Relaxed structures from a DFT study of self-trapped holes (a peroxide at charge +2) in amorphous In-Ga oxide (In:Ga = 1:5)

They can include metastable forms and reference structures, such as a clean host or a free molecule. Learned potentials proposed many of the starting structures, and made any amorphous part.

A periodic cell (Ga60In12O108), relaxed in r2SCAN:
180
Lattice="13.0567 0 0 0 13.0567 0 0 0 13.0567" pbc="T T T"
Ga 11.366 1.109 0.061
O 5.149 10.643 0.084
O 12.469 10.319 0.171
O 12.649 2.424 0.304
Ga 9.59 5.276 0.279
O 6.028 5.592 0.535
In 1.03 11.584 0.491
O 1.828 0.478 0.577
Ga 12.187 4.166 0.634
In 7.133 10.516 0.736
O 4.57 0.405 0.942
Ga 6.287 1.298 0.876
O 12.823 7.449 0.874
O 9.868 8.756 0.907
Ga 2.314 4.052 1.225
O 3.352 5.522 1.254
O 0.613 4.844 1.446
O 10.796 0.362 1.631
Ga 2.946 8.779 1.601
Ga 9.613 11.943 1.633
O 10.708 4.543 1.683
Ga 3.039 1.038 1.818
O 8.653 6.209 1.823
O 2.278 10.428 1.833
O 4.527 7.918 1.933
In 11.664 9.266 1.872
Ga 6.799 5.584 2.18
O 7.864 11.998 2.25
O 3.017 2.768 2.335
Ga 0.467 6.561 2.324
Ga 8.843 8.008 2.272
O 7.316 9.086 2.317
O 6.683 1.503 2.624
O 2.009 7.538 2.608
O 0.317 11.902 2.632
O 10.752 11.045 2.73
O 7.613 4.017 2.775
Ga 3.409 6.363 2.92
Ga 5.795 8.401 3.188
Ga 11.789 12.677 3.165
In 9.537 4.462 3.347
O 5.12 4.569 3.381
O 10.243 8.275 3.436
O 13.053 9.05 3.411
Ga 1.214 10.467 3.395
O 2.662 0.326 3.516
O 2.319 4.942 3.627
O 6.587 6.766 3.582
Ga 7.1 12.963 3.581
O 12.693 1.363 3.661
Ga 6.281 3.057 3.687
O 5.465 12.194 3.898
O 12.942 6.254 4.041
Ga 3.494 3.548 4.183
O 4.908 9.378 4.442
Ga 4.242 0.381 4.5
Ga 1.275 1.175 4.469
O 4.751 2.122 4.476
O 4.027 6.984 4.538
O 9.762 2.719 4.563
O 10.832 0.053 4.74
Ga 0.907 4.589 4.795
O 2.311 10.364 4.8
Ga 11.441 1.988 4.92
Ga 5.37 5.78 4.948
O 1.888 2.822 5.018
O 12.239 3.841 4.959
Ga 12.928 7.918 5.014
Ga 10.129 9.218 4.978
O 9.766 5.533 5.114
O 7.748 0.625 5.151
O 6.902 3.351 5.445
Ga 5.058 10.916 5.444
Ga 3.353 8.574 5.495
O 9.261 10.707 5.566
Ga 8.381 2.303 5.717
O 11.825 9.328 5.727
O 4.316 4.445 5.825
O 1.541 7.927 5.784
O 8.809 8.252 5.935
O 0.952 0.067 5.958
Ga 11.389 5.128 6.004
O 6.698 6.164 6.146
Ga 8.553 6.436 6.105
O 6.746 11.032 6.131
O 4.124 12.566 6.084
Ga 10.127 12.213 6.162
O 1.589 5.009 6.532
O 12.111 6.749 6.515
In 2.257 11.475 6.59
Ga 5.339 3.194 6.731
O 3.902 10.013 6.742
O 11.483 1.603 6.786
Ga 7.907 9.725 6.758
In 6.906 12.885 6.987
Ga 1.936 6.737 7.137
O 3.63 7.418 7.195
Ga 0.062 0.856 7.345
O 3.717 2.371 7.342
Ga 2.329 3.561 7.448
Ga 12.108 10.043 7.433
O 8.848 2.665 7.515
O 6.501 8.726 7.525
O 8.938 12.918 7.472
O 6.265 1.711 7.582
O 11.166 11.617 7.628
O 11.145 4.484 7.657
O 0.819 10.345 7.714
O 0.878 2.49 7.831
Ga 6.708 6.94 7.834
Ga 10.662 2.796 8.023
O 8.455 6.271 7.971
O 6.09 4.147 8.323
Ga 12.049 6.901 8.394
In 4.533 8.892 8.416
O 8.845 10.179 8.396
O 11.341 8.668 8.499
O 5.577 12.302 8.484
O 2.56 12.387 8.518
In 4.078 0.718 8.571
Ga 7.364 2.802 8.654
O 0.865 6.693 8.688
Ga 9.429 11.883 8.909
O 13.02 0.452 9.115
O 2.69 4.316 9.248
O 5.559 6.901 9.248
Ga 9.726 8.918 9.388
Ga 0.3 2.426 9.589
In 1.677 10.862 9.595
O 11.478 2.531 9.678
Ga 5.455 5.128 9.779
O 11.04 6.199 9.754
O 3.028 9.349 9.813
Ga 1.45 5.522 10.015
In 8.864 5.928 10.05
O 8.239 7.959 10.011
Ga 6.162 11.618 10.049
O 9.495 3.936 10.086
O 4.519 2.064 10.203
O 5.698 9.849 10.152
O 7.907 12.115 10.211
O 0.17 4.239 10.294
O 7.504 2.102 10.363
Ga 11.382 4.438 10.37
O 10.33 12.401 10.419
Ga 12.121 12.661 10.418
O 12.881 10.988 10.466
O 1.701 1.888 10.675
O 7.014 5.064 10.786
Ga 3.185 3.219 10.866
Ga 6.636 8.388 10.891
O 0.121 8.247 11.093
O 10.37 9.337 11.092
O 5.097 12.735 11.128
Ga 5.95 1.421 11.25
O 4.434 4.662 11.248
Ga 8.95 2.813 11.423
Ga 12.159 9.645 11.514
O 1.969 6.099 11.673
O 5.113 7.799 11.726
In 3.897 9.502 11.688
Ga 8.798 12.756 11.73
O 12.675 0.232 12.098
O 9.798 1.333 12.142
O 9.252 6.581 12.096
O 2.673 11.332 12.061
O 11.134 4.575 12.248
Ga 9.28 8.405 12.28
O 7.577 9.091 12.329
Ga 1.12 1.715 12.435
Ga 6.608 4.329 12.438
Ga 0.961 7.472 12.453
O 7.169 0.453 12.559
In 4.07 6.303 12.598
O 5.806 2.655 12.734
O 2.391 3.15 12.673
Ga 4.233 12.182 12.684
O 8.404 3.858 12.861
O 2.624 8.294 12.911
O 9.028 11.45 13.023

A periodic cell (Ga60In12O108), relaxed in r2SCAN:
180
Lattice="13.0567 0 0 0 13.0567 0 0 0 13.0567" pbc="T T T"
O 9.072 11.46 0
Ga 11.374 1.152 0.071
O 5.186 10.664 0.097
Ga 9.589 5.265 0.242
O 12.488 10.352 0.187
O 12.675 2.45 0.285
O 1.839 0.488 0.544
O 6.114 5.657 0.526
In 1.054 11.594 0.524
Ga 12.202 4.195 0.581
O 12.832 7.509 0.827
In 7.166 10.528 0.76
Ga 6.305 1.3 0.926
O 9.895 8.754 0.916
O 4.577 0.41 1.004
Ga 2.29 4.07 1.206
O 3.387 5.493 1.285
O 0.607 4.889 1.423
O 10.83 0.378 1.635
O 10.7 4.491 1.627
Ga 2.975 8.802 1.617
Ga 9.649 11.959 1.664
Ga 3.017 1.044 1.821
O 8.718 6.208 1.843
O 4.551 7.923 1.914
In 11.677 9.293 1.882
O 2.305 10.445 1.868
Ga 6.86 5.581 2.162
O 2.944 2.77 2.333
Ga 0.464 6.62 2.264
Ga 8.871 8.012 2.283
O 7.334 9.073 2.319
O 7.913 11.984 2.295
O 2.024 7.538 2.587
O 6.77 1.496 2.655
O 0.347 11.922 2.677
O 7.642 4.024 2.796
O 10.79 11.058 2.751
Ga 3.398 6.347 2.925
Ga 5.814 8.376 3.189
Ga 11.805 12.701 3.179
In 9.572 4.503 3.338
O 5.12 4.543 3.353
O 0.025 9.046 3.401
Ga 1.236 10.469 3.429
O 2.676 0.284 3.506
O 10.257 8.303 3.455
O 2.288 4.919 3.625
O 6.608 6.742 3.573
Ga 7.168 12.968 3.624
O 12.711 1.368 3.707
Ga 6.302 3.053 3.689
O 5.545 12.168 3.92
O 12.902 6.294 3.97
Ga 3.507 3.527 4.106
O 4.75 2.086 4.384
Ga 4.278 0.338 4.463
Ga 1.274 1.056 4.502
O 4.047 6.973 4.509
O 4.95 9.361 4.455
O 9.752 2.781 4.593
O 10.743 0.112 4.665
Ga 0.812 4.75 4.711
O 2.326 10.304 4.836
Ga 11.42 2.009 4.928
Ga 5.373 5.747 4.922
O 1.946 2.716 5.027
O 12.226 3.874 4.952
Ga 12.942 7.919 5.012
Ga 10.142 9.232 5.004
O 9.762 5.566 5.127
O 7.795 0.637 5.207
O 6.866 3.353 5.458
Ga 3.364 8.564 5.496
Ga 5.119 10.89 5.469
O 9.318 10.721 5.647
Ga 8.374 2.357 5.748
O 1.567 7.828 5.74
O 11.856 9.316 5.717
O 4.278 4.406 5.764
O 8.83 8.267 5.969
O 0.938 13.008 5.958
Ga 11.351 5.12 6.059
O 6.669 6.182 6.133
Ga 8.524 6.454 6.112
O 4.158 12.535 6.057
O 6.78 11.037 6.223
Ga 10.14 12.28 6.153
O 1.532 4.933 6.465
O 12.142 6.728 6.52
In 2.332 11.463 6.628
O 11.361 1.553 6.777
Ga 5.284 3.218 6.766
Ga 7.932 9.714 6.829
O 3.954 9.987 6.759
Ga 2.134 3.197 6.871
In 6.899 12.933 7.016
Ga 1.995 6.633 7.095
O 3.658 7.386 7.142
Ga 12.828 0.468 7.324
O 11.593 11.859 7.285
O 3.677 2.361 7.365
Ga 12.216 10.1 7.366
O 8.964 12.869 7.541
O 6.229 1.745 7.61
O 8.797 2.667 7.562
O 6.55 8.688 7.599
O 0.789 2.287 7.67
O 11.122 4.434 7.681
O 0.921 10.284 7.732
Ga 6.658 6.865 7.865
O 8.415 6.222 7.966
Ga 10.623 2.757 8.06
O 5.998 4.187 8.297
Ga 12.153 6.967 8.399
In 4.536 8.834 8.43
O 8.986 10.2 8.412
O 11.438 8.748 8.478
O 5.58 12.379 8.531
O 2.615 12.351 8.573
In 4.04 0.77 8.67
Ga 7.293 2.877 8.692
O 0.965 6.697 8.669
O 13.022 0.41 9.143
Ga 9.204 11.914 9.069
O 5.464 6.886 9.242
Ga 0.354 2.387 9.446
Ga 9.824 8.897 9.402
O 3.093 4.562 9.504
In 1.687 10.836 9.634
O 11.534 2.528 9.674
O 11.072 6.25 9.7
Ga 5.182 5.104 9.76
O 3.054 9.334 9.836
Ga 1.586 5.549 10.023
In 8.837 5.908 10.037
O 8.288 7.978 10.002
O 9.552 3.945 10.066
O 0.269 4.261 10.09
Ga 6.075 11.648 10.095
O 5.71 9.867 10.159
O 4.562 2.131 10.251
Ga 11.464 4.467 10.283
O 7.831 12.109 10.334
O 7.517 2.091 10.369
O 10.294 12.417 10.438
O 12.868 11.004 10.461
Ga 12.094 12.672 10.451
O 1.735 1.942 10.625
O 6.958 5.019 10.63
Ga 6.692 8.432 10.892
Ga 3.242 3.281 10.963
O 0.22 8.319 11.069
O 10.426 9.317 11.112
O 5.048 12.783 11.17
Ga 5.97 1.441 11.299
Ga 8.954 2.853 11.404
O 4.61 4.642 11.523
Ga 12.202 9.661 11.535
O 1.986 6.091 11.735
O 5.176 7.831 11.733
In 3.939 9.515 11.698
Ga 8.789 12.797 11.82
O 12.67 0.255 12.106
O 9.246 6.585 12.079
O 2.691 11.322 12.099
O 9.793 1.371 12.168
O 11.195 4.624 12.178
Ga 6.508 4.378 12.334
Ga 9.312 8.402 12.287
O 7.629 9.135 12.325
Ga 1.114 1.712 12.374
Ga 1.01 7.497 12.434
O 7.157 0.414 12.613
O 2.38 3.139 12.683
In 4.157 6.38 12.705
Ga 4.233 12.194 12.74
O 5.85 2.639 12.787
O 8.363 3.915 12.795
O 2.674 8.308 12.926

A periodic cell (Ga60In12O108), relaxed in r2SCAN:
180
Lattice="13.0567 0 0 0 13.0567 0 0 0 13.0567" pbc="T T T"
Ga 11.252 1.286 0.059
Ga 9.364 5.178 0.12
O 5.15 10.565 0.073
O 12.558 2.612 0.205
O 12.467 10.366 0.226
In 1.033 11.601 0.537
O 1.733 0.539 0.584
Ga 12.242 4.402 0.598
O 5.924 5.593 0.622
In 7.165 10.49 0.648
O 9.935 8.681 0.814
Ga 6.191 1.15 0.982
O 12.911 7.533 1.042
O 4.485 0.257 1.058
Ga 2.261 4.07 1.287
O 3.271 5.556 1.323
O 10.599 4.524 1.446
O 10.799 0.395 1.616
Ga 2.96 8.741 1.62
Ga 9.643 11.943 1.638
O 0.595 4.831 1.733
Ga 2.966 1.032 1.831
O 8.599 6.205 1.752
In 11.696 9.236 1.886
O 2.289 10.409 1.862
O 4.56 7.847 2.01
Ga 6.779 5.594 2.218
Ga 8.893 7.996 2.179
O 7.365 9.073 2.247
O 7.914 11.974 2.288
O 2.989 2.765 2.362
Ga 0.59 6.642 2.438
O 6.743 1.478 2.664
O 10.799 11.053 2.736
O 0.341 11.944 2.681
O 7.612 4.019 2.765
O 2.128 7.6 2.845
Ga 3.523 6.351 3.008
In 9.558 4.509 3.23
Ga 5.884 8.415 3.161
Ga 11.788 12.733 3.151
O 5.141 4.615 3.396
O 10.266 8.323 3.372
Ga 1.191 10.465 3.385
O 2.669 0.286 3.534
O 0.028 9.028 3.49
O 6.636 6.778 3.65
Ga 7.218 12.963 3.634
O 12.729 1.392 3.691
Ga 6.306 3.042 3.698
O 2.399 4.951 3.746
O 5.585 12.202 3.963
O 13.035 6.32 4.143
Ga 3.54 3.523 4.174
O 4.911 9.479 4.287
O 4.756 2.082 4.409
Ga 4.278 0.328 4.473
Ga 1.266 1.057 4.522
O 9.782 2.833 4.535
O 10.76 0.154 4.659
O 4.089 7.004 4.71
Ga 0.903 4.729 4.801
O 2.264 10.303 4.819
Ga 11.447 2.056 4.914
O 9.834 5.688 4.928
Ga 10.188 9.309 4.897
O 12.291 3.893 4.967
Ga 5.446 5.76 5.022
O 1.95 2.72 5.068
O 7.84 0.642 5.212
Ga 0.017 7.934 5.167
Ga 3.303 8.707 5.196
O 6.885 3.337 5.45
Ga 5.155 10.887 5.458
O 9.359 10.772 5.604
Ga 8.423 2.378 5.72
O 8.765 8.362 5.745
O 11.868 9.314 5.742
O 4.353 4.405 5.819
Ga 11.368 5.205 5.943
Ga 8.597 6.544 5.948
O 1.767 7.826 5.966
O 4.111 12.436 6.033
O 0.936 13.01 5.979
Ga 10.155 12.327 6.149
O 6.789 6.111 6.219
O 6.788 11.056 6.244
O 12.215 6.755 6.543
O 1.631 4.908 6.565
In 2.307 11.436 6.643
O 3.94 9.779 6.683
O 11.379 1.621 6.764
Ga 5.338 3.212 6.836
Ga 7.974 9.74 6.772
Ga 2.142 3.14 6.934
In 6.943 12.984 7.043
Ga 2.229 6.548 7.247
Ga 12.808 0.495 7.336
O 11.61 11.889 7.274
O 3.705 2.321 7.366
Ga 12.215 10.129 7.374
O 8.803 2.602 7.514
O 10.897 4.578 7.526
O 6.56 8.662 7.538
O 8.984 12.866 7.553
O 6.254 1.772 7.702
O 0.779 2.251 7.71
O 8.733 6.502 7.813
O 0.917 10.304 7.768
Ga 6.92 6.905 7.913
Ga 10.606 2.886 7.998
O 3.882 6.758 8.117
O 9.033 10.218 8.349
O 5.952 4.221 8.373
Ga 12.243 6.971 8.396
In 4.584 8.828 8.427
O 11.507 8.747 8.494
O 5.58 12.319 8.492
O 2.586 12.375 8.559
In 4.076 0.734 8.673
O 1.027 6.721 8.699
Ga 7.374 2.958 8.796
Ga 9.185 11.919 9.085
O 12.844 0.489 9.181
Ga 4.807 5.319 9.403
Ga 9.896 8.973 9.383
Ga 0.226 2.393 9.464
O 3.068 4.461 9.513
O 6.164 6.691 9.567
O 11.388 2.771 9.671
O 11.247 6.187 9.732
In 1.7 10.885 9.68
O 8.618 4.019 9.783
In 9.166 5.974 9.823
O 3.093 9.405 9.795
O 0.357 4.238 9.983
Ga 1.624 5.549 10.011
O 8.451 7.987 9.991
O 5.771 9.743 10.059
Ga 6.06 11.539 10.055
O 4.464 2.015 10.32
O 7.801 12.037 10.341
O 7.43 1.946 10.435
O 12.895 11.026 10.532
O 10.254 12.408 10.466
Ga 12.048 12.662 10.526
O 1.623 1.944 10.669
Ga 11.756 4.633 10.697
Ga 6.674 8.24 10.813
Ga 3.176 3.181 10.961
O 10.472 9.354 11.108
O 5.008 12.655 11.132
O 0.22 8.256 11.16
Ga 5.915 1.323 11.317
Ga 8.942 2.955 11.335
O 4.843 4.707 11.32
Ga 12.249 9.636 11.587
O 2.1 6.084 11.675
O 5.097 7.78 11.681
In 3.827 9.408 11.729
Ga 8.715 12.811 11.824
O 10.414 4.055 11.866
O 9.258 6.526 11.954
O 12.57 0.344 12.143
O 2.628 11.297 12.095
O 9.641 1.379 12.192
Ga 9.306 8.361 12.181
O 12.514 5.527 12.25
O 7.586 9.003 12.27
Ga 1.011 1.77 12.419
Ga 0.644 7.058 12.426
Ga 6.173 4.192 12.554
O 7.033 0.277 12.67
O 2.358 3.188 12.708
O 7.992 3.957 12.653
In 4.043 6.372 12.677
Ga 4.212 12.097 12.724
O 5.587 2.462 12.867
O 2.654 8.199 12.982
O 9.035 11.433 13.036

A periodic cell (Ga60In12O108, charge +2), relaxed in r2SCAN:
180
Lattice="13.0567 0 0 0 13.0567 0 0 0 13.0567" pbc="T T T"
O 5.151 10.546 0.022
Ga 11.251 1.276 0.101
Ga 9.394 5.206 0.108
O 12.543 2.615 0.201
O 12.458 10.331 0.203
In 0.987 11.623 0.509
O 1.746 0.54 0.585
Ga 12.26 4.408 0.591
In 7.17 10.433 0.566
O 5.957 5.609 0.688
O 9.923 8.681 0.875
Ga 6.204 1.041 1.042
O 4.473 0.204 1.096
O 12.909 7.539 1.055
Ga 2.253 4.074 1.296
O 3.273 5.551 1.339
O 10.614 4.535 1.426
O 10.742 0.417 1.648
Ga 2.896 8.759 1.614
Ga 9.611 11.934 1.644
Ga 2.964 1.033 1.844
O 0.584 4.825 1.766
O 8.619 6.205 1.767
O 2.247 10.433 1.841
In 11.685 9.267 1.912
O 4.515 7.854 1.975
Ga 8.883 7.992 2.241
O 7.326 9.03 2.18
Ga 6.819 5.616 2.268
O 7.875 11.95 2.271
O 2.986 2.774 2.375
Ga 0.545 6.63 2.464
O 6.753 1.452 2.707
O 10.789 11.077 2.732
O 0.309 12 2.663
O 7.606 4.01 2.775
O 2.082 7.609 2.852
Ga 3.486 6.383 3.003
Ga 5.843 8.416 3.123
In 9.559 4.475 3.191
Ga 11.748 12.753 3.17
O 5.155 4.607 3.399
Ga 1.164 10.532 3.371
O 10.217 8.35 3.455
O 0.015 9.071 3.503
O 2.642 0.325 3.562
Ga 7.214 12.919 3.644
O 12.684 1.449 3.71
Ga 6.303 3.026 3.7
O 6.654 6.808 3.697
O 2.391 4.985 3.768
O 5.546 12.22 3.951
Ga 3.538 3.55 4.162
O 12.974 6.331 4.201
O 4.882 9.504 4.233
O 4.746 2.116 4.436
Ga 4.258 0.37 4.487
Ga 1.232 1.112 4.524
O 9.769 2.838 4.54
O 10.767 0.15 4.725
O 4.109 7.029 4.679
O 9.804 5.78 4.808
O 2.234 10.374 4.8
Ga 0.935 4.712 4.86
Ga 11.423 2.077 4.95
Ga 5.444 5.751 4.972
O 1.926 2.783 5.076
O 12.287 3.942 5.098
Ga 3.298 8.771 5.15
Ga 10.192 9.199 5.052
O 7.845 0.564 5.23
Ga 0.061 8.008 5.166
Ga 5.144 10.933 5.39
O 6.889 3.289 5.468
Ga 8.413 2.296 5.691
Ga 11.407 5.442 5.73
O 9.329 10.674 5.666
O 4.391 4.429 5.845
O 11.902 9.333 5.796
O 1.791 7.881 5.921
O 0.886 0.021 5.986
Ga 8.555 6.429 6.004
O 8.897 8.218 6.109
O 4.141 12.519 6.063
O 6.778 10.977 6.214
Ga 10.119 12.254 6.154
O 6.764 6.066 6.298
O 1.706 4.958 6.599
O 12.269 6.791 6.619
O 3.91 9.926 6.585
In 2.288 11.539 6.619
O 11.364 1.752 6.809
Ga 5.352 3.154 6.806
Ga 7.94 9.677 6.872
Ga 2.174 3.167 6.951
In 6.92 12.876 7.056
Ga 2.343 6.624 7.178
O 10.464 4.717 7.256
O 11.595 11.925 7.299
Ga 12.766 0.553 7.358
O 3.72 2.332 7.37
Ga 12.266 10.19 7.412
O 8.755 2.519 7.5
O 9.312 5.576 7.558
O 6.457 8.654 7.559
O 8.967 12.824 7.558
O 6.21 1.648 7.728
O 0.797 2.288 7.707
Ga 5.972 6.896 7.732
O 4.072 7.101 7.76
O 0.961 10.385 7.797
Ga 10.478 2.92 8.023
O 6.001 4.082 8.395
In 4.572 9.29 8.393
O 8.99 10.203 8.422
Ga 12.395 7.087 8.475
O 11.572 8.805 8.539
O 5.54 12.147 8.502
O 2.591 12.468 8.55
In 4.161 0.734 8.658
O 1.202 6.791 8.691
Ga 7.38 2.832 8.81
Ga 9.198 11.912 9.107
O 12.768 0.576 9.209
Ga 0.247 2.459 9.445
Ga 9.913 8.931 9.371
O 6.199 6.493 9.527
O 11.434 2.974 9.559
O 3.21 4.503 9.581
O 11.269 6.143 9.607
O 8.718 3.911 9.723
Ga 5.056 4.983 9.707
O 8.455 7.821 9.661
In 1.726 11.023 9.727
In 9.158 5.894 9.843
O 3.092 9.509 9.804
O 0.452 4.303 9.97
Ga 1.743 5.598 10.02
O 5.818 9.745 10.09
Ga 6.09 11.553 10.134
O 4.479 2.037 10.344
O 7.808 12.098 10.347
O 7.415 1.952 10.493
O 12.891 11.035 10.529
O 10.259 12.401 10.492
Ga 12.047 12.671 10.551
O 1.594 1.945 10.682
Ga 11.831 4.704 10.693
Ga 6.703 8.148 10.689
Ga 3.126 3.126 10.991
O 0.186 8.191 11.122
O 10.468 9.295 11.099
O 4.999 12.674 11.157
Ga 5.906 1.328 11.386
Ga 8.974 2.955 11.355
O 4.917 4.602 11.508
O 5.123 7.728 11.611
Ga 12.262 9.611 11.557
O 2.159 6.088 11.709
In 3.863 9.378 11.714
O 10.435 4.116 11.821
Ga 8.73 12.812 11.842
O 9.244 6.55 11.924
O 7.632 8.978 12.111
O 2.601 11.304 12.074
O 12.572 0.315 12.19
O 9.668 1.385 12.185
Ga 9.349 8.363 12.242
O 12.559 5.544 12.258
Ga 0.993 1.761 12.442
Ga 0.702 7.082 12.446
O 7.045 0.236 12.693
O 2.334 3.179 12.728
O 8.038 3.967 12.664
In 4.098 6.389 12.733
Ga 4.176 12.081 12.734
Ga 6.221 4.121 12.752
O 5.613 2.403 12.979
O 2.642 8.213 12.967
O 9.038 11.402 13.03

A periodic cell (Ga60In12O108, charge +2), relaxed in HSE06:
180
Lattice="13.0567 0 0 0 13.0567 0 0 0 13.0567" pbc="T T T"
O 5.192 10.558 0.015
Ga 11.231 1.279 0.09
Ga 9.4 5.199 0.106
O 12.527 2.61 0.213
O 12.493 10.334 0.216
In 1.033 11.595 0.542
O 1.722 0.532 0.594
Ga 12.254 4.396 0.6
In 7.186 10.401 0.569
O 5.957 5.625 0.701
O 9.927 8.684 0.873
Ga 6.199 1.071 1.035
O 4.472 0.228 1.09
O 12.896 7.532 1.058
Ga 2.263 4.08 1.277
O 3.288 5.551 1.33
O 10.609 4.536 1.432
O 10.739 0.417 1.638
Ga 2.901 8.746 1.624
Ga 9.601 11.945 1.644
O 0.593 4.829 1.746
Ga 2.953 1.041 1.832
O 8.624 6.21 1.769
In 11.685 9.272 1.912
O 2.256 10.414 1.872
O 4.513 7.863 2.012
Ga 8.889 7.993 2.237
O 7.326 9.021 2.184
Ga 6.826 5.627 2.269
O 7.882 11.95 2.287
O 2.979 2.779 2.359
Ga 0.542 6.62 2.457
O 6.75 1.46 2.702
O 10.796 11.082 2.704
O 0.315 11.982 2.683
O 7.604 4.02 2.78
O 2.074 7.59 2.836
Ga 3.484 6.378 3.002
Ga 5.847 8.417 3.145
In 9.549 4.471 3.189
Ga 11.751 12.745 3.157
O 5.153 4.602 3.401
Ga 1.166 10.514 3.391
O 10.209 8.364 3.453
O 0.011 9.064 3.502
O 2.646 0.338 3.551
Ga 7.215 12.932 3.642
O 12.685 1.435 3.712
Ga 6.299 3.031 3.7
O 6.648 6.804 3.702
O 2.392 4.976 3.764
O 5.559 12.223 3.971
Ga 3.54 3.544 4.15
O 12.978 6.324 4.194
O 4.91 9.495 4.281
O 4.742 2.11 4.419
Ga 4.259 0.364 4.475
Ga 1.234 1.104 4.519
O 9.769 2.84 4.537
O 10.768 0.138 4.715
O 4.104 7.025 4.679
O 9.799 5.771 4.803
O 2.236 10.354 4.816
Ga 11.418 2.068 4.932
Ga 0.939 4.709 4.857
Ga 5.438 5.746 4.968
O 1.93 2.773 5.07
O 12.293 3.942 5.086
Ga 10.181 9.182 5.06
O 7.847 0.573 5.229
Ga 0.067 7.995 5.157
Ga 3.314 8.769 5.179
Ga 5.153 10.94 5.417
O 6.889 3.29 5.459
Ga 8.41 2.303 5.69
Ga 11.407 5.434 5.715
O 9.328 10.661 5.672
O 4.394 4.418 5.836
O 11.895 9.304 5.795
O 1.791 7.872 5.923
O 0.899 0.022 5.988
Ga 8.554 6.422 6.005
O 4.12 12.506 6.043
O 8.884 8.212 6.11
Ga 10.121 12.242 6.144
O 6.761 6.066 6.294
O 6.775 10.994 6.261
O 1.716 4.947 6.591
O 12.275 6.773 6.61
O 3.909 9.928 6.614
In 2.29 11.536 6.617
O 11.38 1.756 6.789
Ga 5.353 3.161 6.809
Ga 2.176 3.153 6.936
Ga 7.934 9.675 6.884
In 6.941 12.902 7.063
O 10.457 4.725 7.241
Ga 2.331 6.614 7.179
Ga 12.765 0.548 7.344
O 11.604 11.911 7.27
O 3.724 2.334 7.38
Ga 12.262 10.175 7.396
O 8.767 2.529 7.498
O 9.332 5.568 7.545
O 6.448 8.649 7.558
O 8.979 12.815 7.556
O 6.233 1.678 7.705
O 0.808 2.282 7.71
Ga 5.966 6.893 7.723
O 4.062 7.102 7.748
O 0.954 10.387 7.784
Ga 10.495 2.924 7.992
O 5.99 4.093 8.403
In 4.562 9.254 8.405
O 8.995 10.198 8.43
Ga 12.387 7.071 8.46
O 11.57 8.793 8.529
O 5.556 12.222 8.512
O 2.599 12.451 8.552
In 4.144 0.741 8.662
O 1.191 6.766 8.692
Ga 7.382 2.853 8.802
Ga 9.195 11.909 9.109
O 12.743 0.577 9.189
Ga 0.237 2.453 9.435
Ga 9.919 8.932 9.378
O 11.434 2.987 9.531
O 6.167 6.518 9.52
O 3.205 4.506 9.62
O 11.275 6.125 9.598
O 8.691 3.939 9.734
Ga 5.055 4.99 9.72
O 8.47 7.812 9.671
In 1.719 11.002 9.696
In 9.177 5.897 9.849
O 3.107 9.53 9.825
O 0.452 4.288 9.996
Ga 1.731 5.592 10.039
O 5.83 9.761 10.064
Ga 6.086 11.57 10.123
O 7.807 12.107 10.342
O 4.453 2.029 10.35
O 7.4 1.975 10.482
O 12.916 11.05 10.544
O 10.262 12.382 10.488
Ga 12.045 12.673 10.542
O 1.564 1.932 10.686
Ga 11.823 4.687 10.691
Ga 6.698 8.162 10.685
Ga 3.084 3.101 10.979
O 0.178 8.2 11.141
O 10.483 9.29 11.102
O 5.015 12.684 11.166
Ga 5.902 1.347 11.384
Ga 8.951 2.961 11.354
O 4.942 4.648 11.516
O 5.124 7.754 11.618
Ga 12.273 9.629 11.569
O 2.133 6.104 11.723
In 3.869 9.399 11.734
O 10.426 4.098 11.814
Ga 8.713 12.817 11.841
O 9.278 6.543 11.926
O 7.647 8.963 12.107
O 2.639 11.299 12.124
O 12.546 0.348 12.164
O 9.655 1.384 12.168
Ga 9.363 8.353 12.239
O 12.531 5.529 12.261
Ga 0.966 1.746 12.446
Ga 0.654 7.061 12.445
O 7.046 0.281 12.689
O 2.318 3.167 12.718
O 8.036 3.977 12.67
In 4.093 6.405 12.724
Ga 4.213 12.087 12.744
Ga 6.222 4.146 12.758
O 5.613 2.429 12.972
O 2.683 8.223 12.974
O 9.009 11.415 13.037
